[r2SCAN] amorphous In-Ga-Zn oxide (In:Ga:Zn = 1:1:2), 36 Zn atoms, defect-free, quenched sample 5 (remark: such values missed their lab check; a learned potential made the glass): overall mean magnitude of the ⁶⁷Zn NMR quadrupolar coupling C_Q = 21.8 MHz, mean absolute value of C_Q (e²qQ/h) for ⁶⁷Zn in the 31 ZnO4 polyhedra = 21.4 MHz, mean absolute value of C_Q (e²qQ/h) for ⁶⁷Zn in the 4 ZnO5 polyhedra = 17.0 MHz
[HSE06 ΔSCF on r2SCAN geometries] beta-Ga2O3 in C2/m, As on O's site, charge -1, on the O site with 3 Ga at 1.84 to 1.94 Å, atom: As with 5 Ga at 2.25 to 2.73 Å and 4 O at 2.82 to 2.85 Å, part of the defect (remark: such values missed their lab check): As 3d core-level shift with respect to As_Ga in the +2 charge state = -6.88 eV